Task: estimate the r2SCAN+rVV10 result for the etch step (*O)SiF3 + CHF3(g) → *OCHF2 + SiF4(g) (CHF3 breaking the last Si-O back bond; once the site has reacted with 2 HF) on amorphous SiO₂ with a surface F coverage of 4.1 nm⁻² (reaction site: Si, initial bonds to F: 1.56, 1.57 and 1.57 Å, to O: 1.60 Å, bond broken: 1.60 Å, cell area: 1.45 nm²) (remark: one patch of a glass that a learned potential made; one site of one small amorphous model; the surface is metastable, as it has a lower form).
Answer: Si-F distance at the transition state (a bond that the reaction forms) 1.64 Å, O-C distance at the transition state (a bond that the reaction forms) 2.43 Å, F-C distance at the transition state (a bond that the reaction breaks) 2.36 Å, Si-O distance at the transition state (a bond that the reaction breaks) 1.82 Å and lower bound on the transition state's imaginary frequency 216 cm-1

Q: What does r2SCAN+rVV10 give for the etch step (*Si)2(*SiH)Si• + COF2(g) → (*Si)2(*SiH)SiF + COF(g) (the dangling bond taking F from COF2) on H-terminated Si(100)-(2×1) (one H per dimer atom) (1.18 nm² surface cell)?
A: The Si-F distance at the transition state (a bond that the reaction forms) is 2.11 Å, the F-C distance at the transition state (a bond that the reaction breaks) is 1.51 Å and the lower bound on the transition state's imaginary frequency is 646 cm-1.

Task: estimate the r2SCAN+rVV10 result for the etch step (*Ge)SiH2Cl + HF(g) → *GeH + SiH2ClF(g) (HF breaking the last Si-Ge back bond) on Ge(111), with one H on each top Ge atom (1.25 nm² cell).
Answer: Si-F distance at the transition state (a bond that the reaction forms) 1.92 Å, Ge-H distance at the transition state (a bond that the reaction forms) 1.84 Å, F-H distance at the transition state (a bond that the reaction breaks) 1.19 Å, Si-Ge distance at the transition state (a bond that the reaction breaks) 2.66 Å and lower bound on the transition state's imaginary frequency 953 cm-1